Computed values

We ran r2SCAN on Al₂Ga₄P₃As₃ in P4̄m2 (remark: without LO-TO splitting) and found that its maximum zone-center phonon frequency (no LO-TO splitting) is 442 1/cm. We ran HSE06 on CuPtLaCa in P3m1 and found that its theoretical band-gap energy is 0.0 eV.